Calculated properties

VWB4 (#47), [100] axis strained uniaxially by -1% by r2SCAN meta-GGA → longest distance from W to its first shell of neighbours 2.368 Å, mean transverse strain 0.247 %
AgVO3 (R-3) by DFT (PBEsol) → hole mass (harmonic mean over directions) 1.914 m_e